First-principles data

Calculations on monoclinic (P21/c) HfO2 with Ba on 6.25% of the cation sites and Ta on 12.5% of the cation sites (stress-free, one quasi-random Hf26Ta4Ba2O64 cell) with r2SCAN+rVV10 yield a mean Z* of Ta of 6.19 e, a mean Z* of Hf of 5.20 e, a mean Z* of Ba of 2.88 e and a mean Z* of O of -2.59 e. Calculations on the P21/c monoclinic phase of Hf<sub>0.5</sub>Zr<sub>0.5</sub>O<sub>2</sub> with Ba dopants on 3.12% of cation sites and Ta co-dopants on 6.25% (cell and ions relaxed to zero stress, single Zr<sub>15</sub>Hf<sub>14</sub>Ta<sub>2</sub>BaO<sub>64</sub> SQS cell) with r2SCAN+rVV10 yield a mean Z* of Ta of 6.21 e, a mean Z* of Hf of 5.22 e, a mean Z* of Zr of 5.28 e, a mean Z* of Ba of 2.89 e and a mean Z* of O of -2.62 e.